Simulation summary

| Formula | Case | Theory | Isotropic hyperfine parameter A_iso of ¹⁴N [MHz] | ¹⁴N anisotropic hyperfine constant b (A∥ = a + 2b) [MHz] | N↑ − N↓ in the atom's Voronoi cell [electrons] | Ns↑ − Ns↓ in the atom's PAW sphere [electrons] | Integrated p spin density inside the atomic PAW sphere [electrons] |
|---|---|---|---|---|---|---|---|
| aluminium nitride | pair made of hafnium substituting for aluminum and zinc substituting for aluminum (HfAl–ZnAl), charge -1, spin 1/2, about Cs symmetry, nucleus: N with 4 Al at 1.87 to 1.90 Å, 3.66 Å from the atom with the most spin, mean of 2 alike | HSE06 | 14.0 | 1.00 | 0.036 | 0.004 | 0.011 |